CdRu2Al3 in P4/mmm by OFR2 => D(E) averaged from about 0.2 eV below to about 0.2 eV above E_F 0.257 states/eV per atom
ZrFe4Pd in F-43m by r²SCAN => D(E) averaged from about 0.2 eV below to about 0.2 eV above E_F 0.753 states/eV per atom, near-E_F spin polarization -66.76 %, maximum atom-resolved spin moment 2.667 μB
TiVGe2Si2 in C2, on the lattice of TiNbGe2Si2 by HSEsol => D(E) averaged from about 0.2 eV below to about 0.2 eV above E_F 0.271 states/eV per atom
NbTiPtSe6 in P3m1 by r2SCAN+D3(BJ) => D(E) averaged from about 0.2 eV below to about 0.2 eV above E_F 0.355 states/eV per atom
Mg3Pt2Cu in Cmmm by vdW-DF-cx => D(E) averaged from about 0.2 eV below to about 0.2 eV above E_F 0.346 states/eV per atom
CoRh2Ni in I-4m2, same cell size and shape as CoRh2Pt by AM05 => D(E) averaged from about 0.2 eV below to about 0.2 eV above E_F 1.882 states/eV per atom, mean Fermi velocity ⟨v_F⟩ 2.039 10⁵ m/s, near-E_F spin polarization -15.81 %, maximum atom-resolved spin moment 1.930 μB
BaMoN2 in P4/nmm by r²SCAN => D(E) averaged from about 0.2 eV below to about 0.2 eV above E_F 0.940 states/eV per atom
ZrNiSi in Imma by LDA => D(E) averaged from about 0.2 eV below to about 0.2 eV above E_F 0.943 states/eV per atom
Sc4HfRu in P4/mmm by PBEsol => D(E) averaged from about 0.2 eV below to about 0.2 eV above E_F 1.074 states/eV per atom, Hill shear modulus 37.28 GPa, Young's modulus (Voigt–Reuss–Hill average) 96.22 GPa, second-order elastic constant C11 163.7 GPa, second-order elastic constant C12 37.94 GPa, second-order elastic constant C13 51.74 GPa
MgPbSSe in P4/mmm, on the lattice of MgCdSSe by r²SCAN => D(E) averaged from about 0.2 eV below to about 0.2 eV above E_F 0.020 states/eV per atom
Au2NiIn in I-4m2, on the lattice of Au2AgIn by LDA (VWN) => D(E) averaged from about 0.2 eV below to about 0.2 eV above E_F 0.510 states/eV per atom, mean Fermi velocity ⟨v_F⟩ 6.289 10⁵ m/s, maximum atom-resolved spin moment 0.000 μB
Ta2MoZn in P4/mmm by r2SCAN+SOC => D(E) averaged from about 0.2 eV below to about 0.2 eV above E_F 0.349 states/eV per atom
Zr3S5Te in P3m1, P = 3 GPa by rVV10 => D(E) averaged from about 0.2 eV below to about 0.2 eV above E_F 0.237 states/eV per atom
BaSrZn2SiGe in P3m1 by r²SCAN => D(E) averaged from about 0.2 eV below to about 0.2 eV above E_F 0.215 states/eV per atom, in-plane Drude plasma frequency 2.224 eV, intraband plasma frequency ω_p (E ∥ c) 0.934 eV, orientation-averaged ρλ product 65.50 10⁻¹⁶ Ω m², basal-plane ρλ 50.04 10⁻¹⁶ Ω m²
Y2NiZn in Fm-3m by r²SCAN => D(E) averaged from about 0.2 eV below to about 0.2 eV above E_F 0.585 states/eV per atom, mean Fermi velocity ⟨v_F⟩ 4.540 10⁵ m/s, polarization-averaged intraband plasma energy 4.168 eV, orientation-averaged ρλ product 14.64 10⁻¹⁶ Ω m²
Sc2P in P4/nmm by r²SCAN => D(E) averaged from about 0.2 eV below to about 0.2 eV above E_F 0.719 states/eV per atom, polarization-averaged intraband plasma energy 3.141 eV, in-plane Drude plasma frequency 3.723 eV, intraband plasma frequency ω_p (E ∥ c) 1.369 eV, orientation-averaged ρλ product 16.45 10⁻¹⁶ Ω m², basal-plane ρλ 11.74 10⁻¹⁶ Ω m²
IrPdCuAl in F-43m, ε_[110] = +1%, uniaxial by HSE06 => D(E) averaged from about 0.2 eV below to about 0.2 eV above E_F 0.270 states/eV per atom, mean Fermi velocity ⟨v_F⟩ 7.402 10⁵ m/s, energy difference ΔE with respect to the unstrained lattice 0.997 meV/atom, uniaxial normal stress (compression negative) 2.298 GPa
MgSn2 in C2/m, same cell size and shape as InSn2 by r2SCAN+D3(BJ)-ATM => D(E) averaged from about 0.2 eV below to about 0.2 eV above E_F 0.527 states/eV per atom, mean Fermi velocity ⟨v_F⟩ 10.15 10⁵ m/s
AgZn2Al in Pmmn, same cell size and shape as CuZn2Al by PBEsol => D(E) averaged from about 0.2 eV below to about 0.2 eV above E_F 0.186 states/eV per atom
CaLaNi2Si4 in Amm2, P = 6 GPa by PBEsol => D(E) averaged from about 0.2 eV below to about 0.2 eV above E_F 0.410 states/eV per atom
Ti3MoAl2 in P4/mmm by r2SCAN+rVV10 => D(E) averaged from about 0.2 eV below to about 0.2 eV above E_F 0.602 states/eV per atom
SrCaAuAg in Amm2 by HSE06 => D(E) averaged from about 0.2 eV below to about 0.2 eV above E_F 0.494 states/eV per atom, mean Fermi velocity ⟨v_F⟩ 5.706 10⁵ m/s
Ru2Si3 (ruthenium sesquisilicide) in I4/mmm by PBEsol => D(E) averaged from about 0.2 eV below to about 0.2 eV above E_F 0.767 states/eV per atom, near-E_F spin polarization -14.41 %, maximum atom-resolved spin moment 0.286 μB
CaCu4In in F-43m, ε_[001] = +0.75%, uniaxial by r²SCAN => D(E) averaged from about 0.2 eV below to about 0.2 eV above E_F 0.453 states/eV per atom, energy difference ΔE with respect to the unstrained lattice 0.275 meV/atom, uniaxial normal stress (compression negative) 0.734 GPa